| Compound | Space group | Case | Functional | Remark | Result |
|---|---|---|---|---|---|
| LuIrAl | P-62m | -3.6% biaxial strain in the (0001) plane, other dimensions held | LDA | - | density of states within about 0.2 eV of the Fermi level 0.665 states/eV per atom |
| Ba3SrTa4Ir4 | I4mm | - | PBEsol | - | formation energy -0.3 eV per atom |
| Rn | Fm-3m | - | rVV10 | - | volume 59 Å³ per atom |
| TiNi5 | Cmmm | -0.75% (001) biaxial strain | MEAM (force field) | - | energy relative to the unstrained cell 1.194 meV/atom; mean in-plane stress, positive in tension -2.213 GPa |
| Ba4O2TeSe | Amm2 | - | r2SCAN | - | density 5.107 g/cm³; mean distance to the nearest neighbour 2.786 Å; lattice constant a 7.534 Å; lattice constant b 4.455 Å; lattice constant c 15.26 Å; mean distance from the Ba site to its 2 nearest neighbours 2.561 Å |
| ScSF | P4/nmm | - | PET-OMAD-S+D3(BJ) (machine-learned potential) | - | volume 13 Å³ per atom |
| CoGaAl | P42/mmc | uniaxially strained by +3% along [001] | MS2 | - | density of states within about 0.2 eV of the Fermi level 0.505 states/eV per atom |
| MgCdS2 | P-3m1 | - | MACE-MPA-0 (machine-learned potential) | - | volume 20 Å³ per atom |
| MgCd3Zn2S6 | P3m1 | -3% (11-20) biaxial strain | rMGGAC | - | theoretical band gap 2.5 eV |
| NaIrS2 | P-3m1 | - | GW (G0W0@HSE06) | - | theoretical smallest direct gap 2.560 eV |
| Cu4Al | P213 | -2% (110) biaxial strain | PBEsol | - | energy relative to the unstrained cell 7.358 meV/atom; mean in-plane stress, positive in tension -4.838 GPa |
| Na3Cl2Br | P-3m1 | - | TPSS | - | theoretical band gap 4.6 eV |
| NbSe2Cl2 | - | 2D form, +1% in-plane uniaxial strain perpendicular to the shortest lattice vector | HLE17 | - | ionization energy 6.9 eV |
| TiNi3SiGe | P-6m2 | at a pressure of 2 GPa | PBEsol | - | volume 12 Å³ per atom |
| LuHgSn2 | P4/nmm | - | r2SCAN | - | formation energy -0.3 eV per atom |
| Sc4SbS2 | Cmcm | - | PBEsol | - | lowest optical phonon at the zone centre (negative if imaginary) 42.20 cm⁻¹ |
| Ta7Co | I4/mmm | - | PET-OMat-S (machine-learned potential) | without LO-TO splitting | highest zone-center phonon 179 cm⁻¹ |
| PtAg3Ga4 | R3 | - | LDA | - | density of states within about 0.2 eV of the Fermi level 0.391 states/eV per atom |
| HfCoGe | Pnma | - | MACE-MPA-0 (machine-learned potential) | - | volume 15 Å³ per atom |
| InNi4Ga3 | R-3m | uniaxially strained by +4.5% along [11-20] | MS1 | - | density of states within about 0.2 eV of the Fermi level 0.424 states/eV per atom |
| AcCd2BiO6 | R3 | -3.6% (0001) biaxial strain, out-of-plane dimension fixed | MGGAC | - | electron effective mass 0.32 electron masses |
| Ni5GaP | P4/mmm | -0.8% (100) biaxial strain | r2SCAN | - | lattice constant c 6.110 Å; density 8.379 g/cm³; mean distance to the nearest neighbour 2.290 Å; shortest distance from P to its first shell of neighbours 2.198 Å; longest distance from P to its first shell of neighbours 2.218 Å; strain normal to the (100) plane 0.777 % |
| CaFeGe2 | Cmcm | - | r2SCAN | - | volume 19 Å³ per atom |
| CO14 | R-3m | - | HSE06+D3 | - | density 1.915 g/cm³; mean distance to the nearest neighbour 1.355 Å; lattice constant a 8.631 Å; mean distance from the O site to its first shell of neighbours 1.385 Å |